Calculated properties

When an In substitutional on Cd adjacent to interstitial H (In_{Cd}–H_{i}) in zinc-blende cadmium(II) telluride (F-43m) (charge 0, C3v symmetry, local vibrational mode: the 2nd highest of 3, a bend or wag of H across its bond to In, 2-fold degenerate) is calculated with HSE06 at r²SCAN's lattice, the harmonic wavenumber (64-site cell, one k-point) is 571 cm-1.
When CCHCHCC(ads) → CCHCHC(ads) + C(ads) on Ir(100) is calculated with rev-vdW-DF2, the C-C distance in the transition state (breaking bond) is 1.87 Å, the magnitude of the transition state's imaginary frequency (rigid slab) is 453 cm-1, the net Bader charge on the adsorbate in the transition state is -1.05 e and the zero-point correction to the forward barrier is -0.10 eV.
When the reaction Ti(CH3)2Cp2* → Ti(CH3)2(Cp)* + (Cp)* on Si/Ti-terminated Ti5Si3(0001) is calculated with harmonic transition-state theory on r²SCAN+rVV10//rev-vdW-DF2 (remark: the same calculation in rev-vdW-DF2 missed its lab check on barriers; run without spin, with rev-vdW-DF2's change with spin added; the program warned about an electronic state; the path may rise further; only an estimate, as no saddle converged), the log10 of the forward rate constant in s⁻¹ (200 °C) is 8.6, the log10 of the forward rate constant in s⁻¹ (300 °C) is 9.3, the log10 of the forward rate constant in s⁻¹ (400 °C) is 9.8, the log10 of the backward rate constant in s⁻¹ (300 °C, per site at unit coverages) is -12.9 and the log10 of the reaction probability per collision from the gas (300 °C) is 0.0.
We ran LAK with a full core hole on r²SCAN geometries on an O atom (neighbours Ga at 1.91 Å (which has 5 O), Zn at 1.93 Å (4 O), Zn at 1.97 Å (5 O)) in amorphous mixed oxide of indium, gallium and zinc in the atomic proportions 2:1:2 (no defects, quench #6, broadening = 1 eV, energy calibrated to expt. ZnO peak) (remark: not checked against measurements; a learned potential made the glass) and found that its peak cross-section of the O K-edge absorption (1st of 2 peaks) is 1.01 Mb and its peak cross-section of the O K-edge absorption (2nd of 2 peaks) is 0.52 Mb.
When a gallium dangling bond back-bonded to three N atoms with an H atom added, near the interface of Al2SiO5 on GaN(0001) (in the GaN, 0.8 Å away from interface 1 with Al2SiO5, gallium face (0001)) is calculated with HSE (remark: one site in one model; a lower structure may be missing; a form with H as a separate proton is probably lower; not checked against measurements), the binding energy (positive if bound) relative to interstitial H 5.1 Å into the GaN (Fermi level at the VBM of GaN) is -2.71 eV.
We ran HSE06 (partly with r²SCAN force constants) + T-matrix and Boltzmann transport on a Sb substitutional on Zn (Sb_{Zn}) in IGZO (R3m) (ordered supercell, q = +2, 1 unpaired e⁻, free carriers excluded as phonon scatterers, 1×10²⁰ defects/cm³, averaged over all directions) (remark: the same calculation in r2SCAN missed its lab check on dopants that give free carriers; the defect's scattering is probably a little low; leaves out scattering by the defect's spin or reorientation; the real, disordered material conducts heat much less well) and found that its lattice thermal conductivity at 300 K (free paths limited by boundaries to 20 nm) is 4.55 W/(m K), its lattice thermal conductivity at 300 K (free paths limited by boundaries to 100 nm) is 6.62 W/(m K) and its lattice thermal conductivity at 300 K (free paths limited by boundaries to 1000 nm) is 8.94 W/(m K).
When a regular Si-Si bond with added F near the interface of Si4O5N2 on Si(001) (0.1 Å into the amorphous Si4O5N2 from interface 2) is calculated with r²SCAN (remark: one site in one model; a lower state of another sort isn't counted; the defect moves or rebonds away from this site; includes a wider rearrangement of the stack; its depth differs with its charge; not checked against measurements), the binding energy (positive if bound) relative to interstitial F 5.3 Å into the Si (Fermi level at the CBM of Si) is 1.46 eV.
When V_Ga near the interface of Al2O3 with the As-terminated (001) face of In0.5Ga0.5As (5.4 Å into the In0.5Ga0.5As from interface 2, the lower As-terminated (001) face of In0.5Ga0.5As against Al2O3, at a site bonded to 4 As, Fermi level at the VBM of In0.5Ga0.5As, against α-Ga) is calculated with r²SCAN (remark: one site in one model; not checked against measurements), the formation energy (charge -2) is 3.54 eV and the formation energy (charge -3) is 4.00 eV.
When gaseous Co(EtCp) (name: (ethylcyclopentadienyl)cobalt) is calculated with G0W0@ωB97X-D3(BJ)//ωB97X-D3(BJ) (remark: not checked against measurements), the binding energy of occupied level 19 (counted from the highest, with levels of like energy grouped) is 17.1 eV, the binding energy of occupied level 20 (counted from the highest, with levels of like energy grouped) is 17.5 eV, the binding energy of occupied level 21 (counted from the highest, with levels of like energy grouped) is 20.1 eV, the binding energy of occupied level 22 (counted from the highest, with levels of like energy grouped) is 21.8 eV, the binding energy of occupied level 23 (counted from the highest, with levels of like energy grouped) is 24.4 eV and the binding energy of occupied level 24 (counted from the highest, with levels of like energy grouped) is 26.4 eV.
We ran rev-vdW-DF2 on r²SCAN+rVV10 geometries on one CO molecule in a-TiSi2O6 (guest in the most stable position of one cell, its centre 2.5 Å from the nearest atom of the empty glass, nearest guest–host pair C–Ti at 2.41 Å) (remark: not checked against measurements; a learned potential made the glass; bonds of the glass change; counted from a lower form of the glass) and found that its solution energy (from the free gas, negative if bound) is -0.33 eV.
When the gas-phase dissociative electron attachment e⁻ + CoCp(CO)(OH2) → Co(CO)(OH2)⁻ + Cp is calculated with B2GP-PLYP-D3(BJ)//ωB97X-D3(BJ) (remark: not checked against measurements; a ground state's spin is unsure; spin-contaminated), the thermochemical threshold energy at 0 K is 2.26 eV.
We ran TASK on an O vacancy with 2 neighboring O replaced by 2 N, near the a-Al2O3/a-InGaZnO4 interface (at a depth of 0.2 Å in amorphous InGaZnO4 from interface 1) (remark: one site in one model; a metastable level in HSE06; involves a charge at which two N have bonded as N2 or its anion; the defect moves or rebonds away from this site; includes a wider rearrangement of the stack; an unsure charge correction; the same calculation in HSE06 missed its lab check) and found that its transition level above valence band of amorphous InGaZnO4 (+3/+2) is 2.25 eV and its transition level above valence band of amorphous InGaZnO4 (+2/+1) is 2.40 eV.
We ran r²SCAN on r²SCAN+rVV10 geometries on a surface Hf atom (bonded to 6 O, and to Cl of the adsorbate; 3.1 Å below the adsorbate-free surface's top heavy atom) beside the adsorbed product of the step O-H* + O-HfCl3* → (O)2HfCl2* + HCl (earlier: HfCl4 binds at O-H and loses Cl as HCl) on amorphous HfO2 with a surface OH density of 6.7 nm⁻² (surface concentration Γ = 0.84 nm⁻²) (remark: one small patch, and a learned potential made the glass; the product may have lower forms) and found that its Bader charge of Hf (ground state) is 2.64 e and its Bader charge of Hf (with the core hole, counting its charge) is 2.77 e.
When a surface W atom (bonded to H, O and 10 W; 1.2 Å below the adsorbate-free surface's top heavy atom) beside reacted EtSH (split into C2H5S (on W) and H (on W)) on half-monolayer (2×1) phase of O in triply coordinated sites on W(110) (surface concentration Γ = 0.88 nm⁻²) is calculated with r²SCAN on r²SCAN+rVV10 geometries (remark: other products may be lower), the Bader charge of W (ground state) is 0.50 e and the Bader charge of W (with the core hole, counting its charge) is -0.07 e.
We ran one-shot HSE06 on r²SCAN+rVV10 orbitals and geometries on a free-standing (100) ZnO slab (bct, P42/mnm) comprising 6 cation layers (hkl for a 5.5 × 5.5 × 3.3 Å cell, 2×1 in-plane cell, +2 H2O per face per 36 Å²) (remark: not checked against measurements; sensitive to the arrangement of H; the k-mesh can miss a band edge) and found that its electron affinity (from the bulk band edge, mean of both faces) is 4.13 eV.
When Al(CH3)3 on (CH3)3CN-precovered Mo(321) (3.0 (CH3)3CN/nm²) (1.67 nm² of surface per periodic cell) is calculated with rev-vdW-DF2 (remark: this method missed its lab check on clean surfaces; it may split as it lands; the layer has a lower arrangement that the search missed; the search may have missed a lower arrangement of the layer), the adsorption energy (negative if bound) is -1.13 eV.